Crystal & Case & Functional & Result \\
\hline
gaseous ReF2 & - & PBE0-D3(BJ) & coordination bond length Re-F, central atom to ligand 1.913 Å; intrinsic atomic orbital charge on the central Re 1.20 e; net atomic charge of the central rhenium atom by Bader partitioning 1.41 e \\
gaseous ReF2⁺ & quintet, cation of: rhenium difluoride & ωB97X-D3(BJ) & center–ligand internuclear distance R(Re–F) 1.800 Å; angle F-Re-F 128 deg \\